Simulation summary

W3I7 (C2/c, monoclinic) | r²SCAN | net magnetization: 0.00 μB/atom
AgGaSnTe4 (I-4, tetragonal) | r²SCAN+rVV10 | net magnetization: 0.00 μB/atom
Sc5Ga3 (I4/mcm, tetragonal) | r²SCAN+rVV10 (remark: the magnetic order is undecided) | net magnetization: 0.10 μB/atom
mercury(II) iodide nitrate (Hg(NO3)I) (Pnma, orthorhombic) | r²SCAN+D4 | net magnetization: 0.00 μB/atom
Li2BaTe2 (P-3m1, trigonal) | r²SCAN | net magnetization: 0.00 μB/atom
CsMgTl11 (C2/m, monoclinic) | r²SCAN+rVV10 | net magnetization: 0.00 μB/atom
DyFe6Ge6 (Cmcm, orthorhombic) | r²SCAN (remark: 4f moments left out) | net magnetization: 0.00 μB/atom
Ca3Ni3Ga8 (Immm, orthorhombic) | r²SCAN | net magnetization: 0.00 μB/atom
TiNi2Cu (Pmmn, orthorhombic) | r²SCAN+rVV10 | net magnetization: 0.00 μB/atom
CdCo16Ge7O32 (Cm) | HSE06 | net magnetization: 0.00 μB/atom
Zn3TeS2 (Cmc21, orthorhombic) | HSE06 | net magnetization: 0.00 μB/atom
CoSb3C8N8H20F24 (P1, triclinic) | r²SCAN+rVV10 (remark: the magnetic order is undecided) | net magnetization: 0.03 μB/atom
Cs2TeSe4 (C2/m, monoclinic) | r²SCAN+rVV10 | net magnetization: 0.00 μB/atom
ordered BeSn0.5Si0.5As2 (I-4, tetragonal) | r²SCAN+rVV10 | net magnetization: 0.00 μB/atom
Y17BiIr6O36 (P1, triclinic) | r²SCANh | net magnetization: 0.00 μB/atom
Y2AlGe3 (Pnma, orthorhombic) | PBEsol | net magnetization: 0.00 μB/atom
Li4MgAl (Immm, orthorhombic) | r²SCAN+rVV10 | net magnetization: 0.00 μB/atom
Ba24Pt3Ti20SnO72 (P3m1, trigonal) | r²SCAN | net magnetization: 0.00 μB/atom
NaAlSe2 (I4/mcm) | r²SCAN | net magnetization: 0.00 μB/atom
NiTh4S3 (I4/mmm, tetragonal) | r²SCAN+rVV10 | net magnetization: 0.00 μB/atom
LiPd2Cu (P4/mmm, tetragonal) | r²SCAN | net magnetization: 0.00 μB/atom
orthorhombic dysprosium chromite | r²SCAN+rVV10 (remark: 4f moments left out) | net magnetization: 0.00 μB/atom
Ca3Bi2O7 (Cmc21, orthorhombic) | r²SCAN | net magnetization: 0.00 μB/atom
Pt3Te2 (Cmcm, orthorhombic) | r²SCAN | net magnetization: 0.00 μB/atom
Zr6CN2 (C2/m, monoclinic) | r²SCAN | net magnetization: 0.00 μB/atom
CoAl6 (C2/c) | r²SCAN | net magnetization: 0.00 μB/atom
ErCu3S3 (R-3, rhombohedral) | HSE06 (remark: 4f moments left out) | net magnetization: 0.00 μB/atom
Ti4O5 (I4/m, tetragonal) | PBEsol | net magnetization: 0.00 μB/atom
CuInSiTe4 (I-4, tetragonal) | r²SCANh | net magnetization: 0.00 μB/atom
MoSe7F48 (R-3, rhombohedral) | HSE06+D3 | net magnetization: 0.00 μB/atom
Zr6ZnGa (Pm-3, cubic) | r²SCAN | net magnetization: 0.00 μB/atom
nickel sulfate (NiSO4) (Cmcm, orthorhombic) | r²SCAN+U | net magnetization: 0.00 μB/atom